First-principles data

hexagonal YMgGe (P6̄2m, hexagonal) / DFT (r2SCAN) / mass per unit volume 4.66 g/cm3 / energy of cohesion 3.91 eV atom⁻¹ / density of states at the Fermi level 0.30 per eV per atom
monoclinic CaGa₂O₄ / DFT (r2SCAN) / mass per unit volume 4.37 g/cm3 / decomposition energy ΔE_d (compound minus competing phases) 1 meV per atom / energy of cohesion 5.19 eV atom⁻¹
monoclinic NH₄PCl₄ (C2/m, monoclinic) / r2SCAN+D4 / mass per unit volume 1.56 g/cm3 / decomposition energy ΔE_d (compound minus competing phases) 26 meV per atom
hexagonal Zr₅MnIn₃ (P6₃/mcm, hexagonal) / DFT (r2SCAN) / mass per unit volume 7.22 g/cm3 / decomposition energy ΔE_d (compound minus competing phases) 69 meV per atom / energy of cohesion 4.60 eV atom⁻¹ / density of states at the Fermi level 0.81 per eV per atom
tetragonal CsMnFeN₂ (I4̄m2, tetragonal) / DFT (r2SCAN) / mass per unit volume 5.52 g/cm3 / energy of cohesion 3.97 eV atom⁻¹
tetragonal Ba₂YSc₃O₈ (P4/mmm, tetragonal) / DFT (PBE) / mass per unit volume 5.11 g/cm3 / decomposition energy ΔE_d (compound minus competing phases) 5 meV per atom / energy of cohesion 6.53 eV atom⁻¹
ZnTa2O6 (Pbcn) / DFT (r2SCAN) / mass per unit volume 8.53 g/cm3 / decomposition energy ΔE_d (compound minus competing phases) -17 meV per atom / energy of cohesion 6.62 eV atom⁻¹
trigonal Gd₃CON (P3m1, trigonal) / DFT (r2SCAN) / mass per unit volume 8.97 g/cm3 / energy of cohesion 6.33 eV atom⁻¹ / density of states at the Fermi level 0.092 per eV per atom